DFT results

When CdHgMg2Se2Te2 (space group P1) is calculated with HSE (remark: doubtful: it includes the strain energy of another functional's geometry), the ΔH_mix relative to Mg2CdHgTe4 (I-4) and Mg2CdHgSe4 (I-4) is 7.597 meV per atom.